Calculated properties

gas-phase ligand exchange Ni(CH2CHCH2)Cp + AlCl3 → Ni(CH2CHCH2)Cl + AlCpCl2 by ωB97M-V//ωB97X-D3(BJ) (remark: not checked against measurements) => H(TS) − ΣH(isolated starting reactants) at 298 K for step 1 of 2 on the singlet path -36.2 kJ/mol
the gas-phase ligand exchange Ir(Me-amd)(CO)2 + BH3 → IrH(CO)2 + BH2N(C(CH3)(NCH3))(CH3), Me-amd: N,N'-dimethylacetamidinate by r2SCAN-D4//ωB97X-D3(BJ) (remark: not checked against measurements) => H(TS) − ΣH(isolated starting reactants) at 298 K for step 2 of 2 on the singlet path -164.6 kJ/mol
gas-phase silylation Pt(CH3)2(cod) + Si2H6 → Pt(SiH3)(CH3)(cod) + SiH3CH3, cod: 1,5-cyclooctadiene by r2SCAN-D4//ωB97X-D3(BJ) (remark: not checked against measurements) => H(TS) − ΣH(isolated starting reactants) at 298 K for step 2 of 2 on the singlet path 27.1 kJ/mol
gas-phase ligand-exchange reaction VOCl3 + BH3 → VH(O)Cl2 + BH2Cl by ωB97M-V//ωB97X-D3(BJ) (remark: not checked against measurements) => H(TS) − ΣH(isolated starting reactants) at 298 K for step 1 of 2 on the singlet path -9.3 kJ/mol
gas-phase silylation Ir(Me-amd)(CO)2 + SiH4 → Ir(SiH3)(CO)2 + HMe-amd, HMe-amd: N,N'-dimethylacetamidine, Me-amd: N,N'-dimethylacetamidinate by PBE0-D3(BJ)//ωB97X-D3(BJ) (remark: not checked against measurements) => H(TS) − ΣH(isolated starting reactants) at 298 K for step 2 of 2 on the singlet path 42.4 kJ/mol
gas-phase abstraction reaction of PtF6 with CH3 to give PtF5 and CH3F by PW6B95-D3(BJ)//ωB97X-D3(BJ) (remark: the same calculation in ωB97M-V missed its lab check on activation energies; spin-contaminated; part of the path wasn't followed, so the barrier may be higher; strong spin-orbit coupling is left out) => transition-state enthalpy at 298 K (relative to the separated reactants, doublet path) -42.1 kJ/mol
gas-phase ligand-exchange reaction Pt(CH2CHCH2)2 + SiH2Cl2 → Pt(CH2CHCH2)Cl + SiH2ClCH2CHCH2 by PW6B95-D3(BJ)//ωB97X-D3(BJ) (remark: not checked against measurements) => H(TS) − ΣH(isolated starting reactants) at 298 K for step 2 of 2 on the singlet path 78.9 kJ/mol
gas-phase ligand-exchange reaction BF3 + BCl3 → BClF2 + BCl2F by ωB97M-V//ωB97X-D3(BJ) (remark: not checked against measurements) => H(TS) − ΣH(isolated starting reactants) at 298 K for step 2 of 2 on the singlet path 54.5 kJ/mol